Relaxed structures from a DFT study of a free-standing (100) film of 6 cation layers cut from polar orthorhombic (Pca21) Hf0.5Zr0.5O2; polar axis c, Hf and Zr in alternate planes, with 2 × (O replaced by 2 F) on each face per 26 Å² cell

They can include metastable forms, forms that only their symmetry keeps from distorting, and reference structures, such as a clean host or a free molecule. Many lattices were held, and may come from another functional. Learned potentials proposed many of the starting structures, and made any amorphous part.

A film (8 F, 6 Hf, 20 O and 6 Zr atoms), relaxed in r2SCAN+rVV10:
40
Lattice="5.0387 0 0 0 5.0614 0 0 0 30.2" pbc="T T F"
F 0.448 3.418 6.987
F 2.66 2.33 7.805
F 2.976 4.873 7.83
F 0.423 0.603 8.365
Zr 1.337 3.701 8.634
Hf 3.656 1.181 9.191
O 4.707 3.012 9.59
O 2.264 4.974 10.212
O 2.35 2.421 10.333
O 4.66 0.499 10.871
Zr 3.695 3.697 11.388
Hf 1.361 1.156 11.737
O 0.374 2.997 12.232
O 2.728 4.959 12.812
O 2.721 2.411 12.955
O 0.356 0.47 13.475
Zr 1.343 3.678 14.015
Hf 3.685 1.143 14.354
O 4.668 2.973 14.864
O 2.321 4.947 15.428
O 2.314 2.404 15.574
O 4.691 0.449 16.086
Zr 3.699 3.665 16.634
Hf 1.356 1.123 16.975
O 0.363 2.94 17.515
O 2.717 4.93 18.062
O 2.745 2.4 18.173
O 0.354 0.42 18.676
Zr 1.345 3.628 19.264
Hf 3.669 1.106 19.583
O 4.671 2.941 20.227
O 2.238 2.256 20.725
O 2.394 4.813 20.733
O 4.788 0.386 21.145
Zr 3.86 3.76 21.961
Hf 1.4 1.06 22.178
F 4.908 2.198 22.912
F 2.401 2.672 23.133
F 2.897 0.15 23.207
F 0.415 4.546 23.213
